Computed values

With PET-OMAD-S (machine-learned potential), we obtain for Pb5C3Ge2 [I-4m2] (at 3 GPa) a volume per atom of 22.1 Å3/atom.
With PBE, we obtain for HfSi5N8 [I-4] (same cell size and shape as HfGe5N8) an effective mass of electrons of 0.33 m₀.
With HSE06, we obtain for monoclinic Cr3Te4 (ferromagnetic configuration) a theoretical bandgap energy of 0.00 eV.
With SevenNet-l3i5 (machine-learned potential), we obtain for lead disulfide [I4/mcm] (biaxially strained by +1% in the (100) plane) a total energy per atom referenced to zero strain of 0.750 meV atom⁻¹ and an avg. in-plane stress (+ = tension) of 0.485 GPa.